Calculated properties

LiCuSb (F-43m); r²SCAN; phonon-limited resistivity at 300 K along the best direction in r2SCAN 8.20 μΩ cm; ratio of the highest to the lowest resistivity by direction in r2SCAN 1.00; phonon-limited resistivity at 77 K by Ziman's formula in r2SCAN 1.28 μΩ cm; rise of the phonon-limited resistivity with temperature at 300 K in r2SCAN 0.367 % per K; Drude lifetime of the electrons at 300 K in r2SCAN 13.4 fs; plasma energy in r2SCAN 6.68 eV
Co2FeMn2 (No. 139); r²SCAN; largest atomic moment 3.38 μB; magnetisation 0.00 T; size of the spin polarisation at Fermi level 0.00 %; lead of parallel spins over the best other order -90 meV per magnetic atom
beta-Sr2SiO4; HSE; lattice thermal conductivity along a at 300 K by the Boltzmann equation in HSE06 1.52 W/(m K); lattice thermal conductivity along b at 300 K by the Boltzmann equation in HSE06 2.06 W/(m K); lattice thermal conductivity along c at 300 K by the Boltzmann equation in HSE06 1.48 W/(m K); free path beyond which half of the heat is carried at 300 K by the Boltzmann equation in HSE06 12.9 nm; mean lattice thermal conductivity with one isotope of each element at 300 K by the Boltzmann equation in HSE06 1.68 W/(m K); share of the heat-carrying phonons' scattering that is by four-phonon collisions at 300 K by the Boltzmann equation in HSE06 12.1 %
theta-Al2O3 (C2/m); r²SCAN; electrons' distance to the next band at their edge 2.78 eV; holes' least distance to the next band, among the states near their edge 0.62 eV; hole mass in the lightest direction 2.48 mₑ; hole mass in the heaviest direction 6.19 mₑ; distance from the holes' edge to the other spin's 0.00 eV; holes' distance to the next band at their edge 0.77 eV
ZrHfS6 (No. 6), temperature: 300; Boltzmann equation in r2SCAN+rVV10; mean lattice thermal conductivity at 300 K by the Boltzmann equation in r2SCAN 11.08 W/(m K); lattice thermal conductivity in r2SCAN with dispersion forces at 300 K in the worst direction 1.60 W/(m K); ratio of the best direction's lattice thermal conductivity to the worst's at 300 K by the Boltzmann equation in r2SCAN 13.42; mean width of the phonons, as a share of their frequency, in r2SCAN with dispersion forces at 300 K 1.2 %; share of the lattice thermal conductivity that is tunnelling between modes at 300 K by the Boltzmann equation in r2SCAN 1.00 %
HfTi3N4 (Pm-3m); PBEsol with the coupling to phonons; Sommerfeld coefficient γ 13.51 mJ/(mol K²)
Ga2La2PbBaO8 (No. 4); r²SCAN; computed band gap 4.22 eV
HfSi2 (No. 70), start: r²SCAN; G0W0@r2SCAN; lifetime of electrons at 2 eV by G0W0 15.6 fs; inelastic mean free path of electrons at 2 eV by G0W0 10.0 nm; lifetime of holes at 2 eV by G0W0 10.2 fs; inelastic mean free path of holes at 2 eV by G0W0 4.7 nm; inelastic mean free path of electrons at 5 eV by G0W0 1.8 nm